{"compound": "Ni3GaGeSi4", "space_group": "No. 156", "method": "revTPSS", "cell volume per atom [Å³/atom]": 13.5}
{"compound": "Pd4S (tetrapalladium sulfide)", "space_group": "No. 114", "system": "(110) surface", "method": "r²SCAN", "E_surf [J/m2]": 1.24}
{"compound": "Te3SO12", "space_group": "P21", "method": "HSE", "calculated min. direct gap [eV]": 2.13}
{"compound": "ordered Rb0.25K0.75Sc9Zr4O2", "space_group": "No. 187", "method": "r²SCAN", "remark": "the magnetic order is undecided", "largest atomic magnetic moment [μB]": 0.50, "net magnetization [T]": 0.10, "magnitude of the spin polarisation of the Fermi-level density of states [%]": 16, "lowest energy among non-FM spin configurations, referenced to FM [meV per magnetic atom]": 0.0}